Simulation summary

amorphous InGaZnO4, O atom (bonded to 1 Ga and 2 Zn; to 1 In, 1 Ga and 2 Zn without the defect; 2.25 Å from the defect) at interstitial H (charge -1; as a hydroxyl; nearest metals Zn at 2.4 Å, Ga at 2.6 Å, In at 2.6 Å, In at 2.9 Å and Zn at 3.2 Å); HSE06 on r2SCAN geometries (remark: such values missed their lab check; a learned potential made the glass; it may ionize in a larger cell; metals trap two of the electrons, and in HSE06 such forms are almost never as stable as charge +1; includes a lasting rearrangement of the glass); ¹⁷O quadrupolar coupling constant C_Q 3.64 MHz